Calculated properties

r²SCAN+rVV10 gives a surface Rh atom (bonded to 9 Rh, and to Mo of the adsorbate; 0.1 Å below the adsorbate-free surface's top heavy atom) beside intact adsorbed MoCl5 on adsorbate-free Rh(111) (adsorbed at an areal density of 1.01/nm²) (remark: includes a rearrangement of the slab) a minimum Rh–Rh bond length of 2.60 Å, an upper end of the Rh–Rh bond-length range of 2.74 Å and a Rh–Mo bond length to the adsorbate of 2.42 Å.